First-principles data

At the HSE level, the vacancy-Ga pair (V_C–Ga_Si) in 4H-silicon carbide (polytype: 4H, defect charge: 0, total spin: 1/2, Si site: hexagonal, C site: quasi-cubic, approx. defect point group: Cs) shows a total net spin on carbon atoms of 0.27 electrons, a total net spin on gallium atoms of 0.01 electrons and a total net spin on silicon atoms of 0.72 electrons.
According to PBEsol on HSE06 geometries, the Y-C pair (Y_Zr–C_O) in monoclinic zirconia (+2 charge state, spin-1/2, at the O site with 3 Zr neighbors at an average distance of 2.09 Å, near-C1 symmetry) has a total net spin on carbon atoms of 0.46 electrons, a total net spin on oxygen atoms of 0.32 electrons, a total net spin on yttrium atoms of 0.00 electrons and a total net spin on zirconium atoms of 0.22 electrons.
At the HSE level, C on O's site next to Mg on Hf's site in monoclinic HfO2 (P21/c) (charge -1, spin 1/2, on the O site with 3 Hf at a mean 2.08 Å, about C1 symmetry) (remark: this charge is never the stable one) shows a total net spin on carbon atoms of 0.65 electrons, a total net spin on hafnium atoms of 0.10 electrons, a total net spin on magnesium atoms of 0.01 electrons and a total net spin on oxygen atoms of 0.24 electrons.